Simulation summary

dissociative electron attachment to gas-phase MgF(OH) forming OH⁻ and MgF; ωB97M-V//ωB97X-D3(BJ) (remark: not checked against measurements); thermochemical reaction threshold ΔE(0 K) 2.95 eV
gas-phase dissociative ionization e⁻ + SnH(OMe) → SnH + OCH3⁺ (rearranged) + 2 e⁻; r2SCAN-D4//ωB97X-D3(BJ) (remark: not checked against measurements); thermochemical reaction threshold ΔE(0 K) 10.57 eV
gas-phase dissociative electron attachment e⁻ + ReO2(OMe) → ReO(OMe)⁻ + O; CCSD(T)//ωB97X-D3(BJ) (remark: not checked against measurements; some of this molecule's thresholds have a large triples correction); thermochemical reaction threshold ΔE(0 K) 5.28 eV
e + GeCl<sub>3</sub>(OSiH<sub>3</sub>) → SiH<sub>3</sub>O + GeCl<sub>3</sub>+ + 2e (dissociative ionization, gas phase); B2GP-PLYP-D3(BJ)//ωB97X-D3(BJ) (remark: not checked against measurements); thermochemical reaction threshold ΔE(0 K) 12.90 eV
reaction GeH<sub>2</sub>(OH)(g) + e⁻ → GeH<sub>2</sub>(g) + OH⁺(g) + 2e⁻; CCSD(T)//ωB97X-D3(BJ) (remark: not checked against measurements); thermochemical reaction threshold ΔE(0 K) 16.08 eV
the gas-phase dissociative electron attachment e⁻ + BEt → B⁻ + C2H5; B2GP-PLYP-D3(BJ)//ωB97X-D3(BJ) (remark: not checked against measurements); thermochemical reaction threshold ΔE(0 K) 3.41 eV
dissociative ionization of gas-phase SiCl<sub>2</sub>(AsH<sub>3</sub>) by electron impact to give SiCl(AsH<sub>3</sub>)⁺ + Cl + 2e⁻; CCSD(T)//ωB97X-D3(BJ) (remark: not checked against measurements); thermochemical reaction threshold ΔE(0 K) 10.71 eV
the gas-phase dissociative electron attachment e⁻ + SiH3(tBu) → SiH3⁻ + tBu; B2GP-PLYP-D3(BJ)//ωB97X-D3(BJ) (remark: not checked against measurements); thermochemical reaction threshold ΔE(0 K) 2.05 eV
reaction MoF<sub>2</sub>(OH)(g) + e⁻ → MoF<sub>2</sub>⁻(g) + OH(g); CCSD(T)//ωB97X-D3(BJ) (remark: not checked against measurements; a ground state's spin is unsure); thermochemical reaction threshold ΔE(0 K) 3.02 eV
dissociation of an isolated SiH<sub>2</sub>Cl molecule into SiH<sub>2</sub> and Cl⁻ upon capture of a free electron; PBE0-D3(BJ)//ωB97X-D3(BJ) (remark: not checked against measurements); thermochemical reaction threshold ΔE(0 K) 0.36 eV
the gas-phase dissociative ionization e⁻ + ZrCp2 → ZrCp⁺ + Cp + 2 e⁻; B2GP-PLYP-D3(BJ)//ωB97X-D3(BJ) (remark: not checked against measurements); thermochemical reaction threshold ΔE(0 K) 10.43 eV
InBr<sub>2</sub>(CO)⁻ formation by electron attachment to gas-phase InBr<sub>3</sub>(CO) with loss of a neutral bromine atom; PBE0-D3(BJ)//ωB97X-D3(BJ) (remark: not checked against measurements); thermochemical reaction threshold ΔE(0 K) 0.08 eV
Br⁻ + Co(CO)<sub>2</sub>⁺ ion-pair channel of gas-phase CoBr(CO)<sub>2</sub> under electron impact; r2SCAN-D4//ωB97X-D3(BJ) (remark: not checked against measurements); thermochemical reaction threshold ΔE(0 K) 7.38 eV
gas-phase ion-pair formation e⁻ + SiMeCl → SiCl⁺ + CH3⁻ + e⁻; PBE0-D3(BJ)//ωB97X-D3(BJ) (remark: not checked against measurements); thermochemical reaction threshold ΔE(0 K) 10.56 eV
reaction W(NH<sub>2</sub>)<sub>2</sub>(g) + e⁻ → W(NH<sub>2</sub>)⁻(g) + NH<sub>2</sub>(g); PBE0-D3(BJ)//ωB97X-D3(BJ) (remark: not checked against measurements; a ground state's spin is unsure); thermochemical reaction threshold ΔE(0 K) 3.53 eV
the gas-phase dissociative electron attachment e⁻ + Co(CO)(NO)(OH2) → Co(CO)(NO)⁻ + H2O; r2SCAN-D4//ωB97X-D3(BJ) (remark: not checked against measurements); thermochemical reaction threshold ΔE(0 K) -0.64 eV
the gas-phase ion-pair formation e⁻ + GaMe(Me-amd) → Ga(Me-amd)⁺ + CH3⁻ + e⁻, Me-amd: N,N'-dimethylacetamidinato; B2GP-PLYP-D3(BJ)//ωB97X-D3(BJ) (remark: not checked against measurements); thermochemical reaction threshold ΔE(0 K) 8.54 eV
gas-phase dissociative electron attachment e⁻ + Pt(MeCp)Me2 → Pt(MeCp)Me⁻ (rearranged) + CH3; ωB97M-V//ωB97X-D3(BJ) (remark: not checked against measurements); thermochemical reaction threshold ΔE(0 K) 1.09 eV
Cl⁻ + PCl<sub>4</sub>⁺ ion-pair channel of gas-phase PCl<sub>5</sub> under electron impact; B2GP-PLYP-D3(BJ)//ωB97X-D3(BJ) (remark: not checked against measurements); thermochemical reaction threshold ΔE(0 K) 5.62 eV
gas-phase dissociative electron attachment e⁻ + Co(allyl)(CO) → Co(CO)⁻ + allyl; B2GP-PLYP-D3(BJ)//ωB97X-D3(BJ) (remark: not checked against measurements); thermochemical reaction threshold ΔE(0 K) 2.12 eV
gas-phase dissociative ionization e⁻ + Ir(MeCp)(C4H6) → Ir(C4H6) + MeCp⁺ + 2 e⁻, ligand: butadiene; ωB97M-V//ωB97X-D3(BJ) (remark: not checked against measurements; a ground state's spin is unsure); thermochemical reaction threshold ΔE(0 K) 13.54 eV
gas-phase ion-pair formation e⁻ + SnMe2 → SnMe⁺ + CH3⁻ + e⁻; r2SCAN-D4//ωB97X-D3(BJ) (remark: not checked against measurements); thermochemical reaction threshold ΔE(0 K) 9.16 eV
gas-phase dissociative ionization e⁻ + HfH(NMe2) → Hf(NMe2)⁺ + H + 2 e⁻; PBE0-D3(BJ)//ωB97X-D3(BJ) (remark: not checked against measurements; the spin-orbit correction may lower a closed shell slightly too much); thermochemical reaction threshold ΔE(0 K) 8.75 eV
dissociation of an isolated O<sub>2</sub>CH molecule into HCO and O⁻ upon capture of a free electron, parent molecule: the neutral radical of the formato ligand; ωB97M-V//ωB97X-D3(BJ) (remark: not checked against measurements); thermochemical reaction threshold ΔE(0 K) 2.80 eV